Calculated properties

## monoclinic K2PbGe2Te4 (C2/m, monoclinic)
SevenNet-0 (machine-learned potential) results
V/N: 34 Å^3/atom